Simulation summary

1. the gas-phase oxidative addition Ru(chd)(CO)2 + CH4 → RuH(CH3)(chd)(CO)2, chd: 1,3-cyclohexadiene: PW6B95-D3(BJ)//ωB97X-D3(BJ) (remark: the same calculation in ωB97M-V missed its lab check on activation energies) activation enthalpy at 298 K (from separated reactants, singlet path) 74.8 kJ/mol
2. amorphous Si3N4, surface groups: 4.3 NH2/nm² + 4.3 NH/nm², reaction N-H* + Hf(MeCp)2Me2 → N-Hf(MeCp)2Me* + CH4 (Hf(MeCp)2Me2 = dimethylbis(methylcyclopentadienyl)hafnium), 2.33 nm² cell: rev-vdW-DF2//r2SCAN+rVV10 (remark: r2SCAN+rVV10 missed its lab check on barriers; its edge-sharing tetrahedra may be unusually reactive; one patch of a glass that a learned potential made; the slab has a lower form) activation barrier (from the adsorbed state) 0.98 eV, transition-state energy (relative to the separated reactants) 0.23 eV